r2SCAN+rVV10 predicts that the reaction O-H* + MgCp2 → O-Mg(C5H5)* + CpH (first ligand exchange) on a-SiO2 at a surface coverage of 4.1 OH/nm² (1.45 nm² cell) (remark: one patch of a glass that a learned potential made; the reference surface relaxed to a lower form) has a Hirshfeld charge of the reacting Mg atom (at the transition state) of 0.47 e, a highest occupied level of the slab (after the step, with any gaseous product gone, relative to vacuum) of -5.92 eV, a lowest unoccupied level of the slab (after the step, with any gaseous product gone, relative to vacuum) of -1.67 eV and a change in the cell's outward dipole (after the step, with any gaseous product gone, from the surface before the step) of 0.10 e Å.